Simulation summary

the aqueous cleavage of the Hf-O bond of Hf(OH)3-OAl(OH)2(H2O) (a cluster model of doped or mixed HfO2) by OH⁻, 3 further explicit waters, etchant at 1 mol/L, hydrolysis / ωB97M-V/SMD//B3LYP-D4 (remark: this method missed its lab check; the metal has fewer neighbors than in many solids, so may react far more easily than its film; the metal may hold too few waters; ωB97M-V's barriers on metals are below measured ones; forms with a further bridge, which can be much lower, were left out) / implicit-solvent correction to the activation free energy at 25 °C: -37.7 kJ mol⁻¹ / ΔZPE‡ at 25 °C: 0.2 kJ mol⁻¹ / thermal enthalpy contribution to ΔG‡ at 25 °C: -3.1 kJ mol⁻¹ / entropic barrier −TΔS‡ at 25 °C: 6.9 kJ mol⁻¹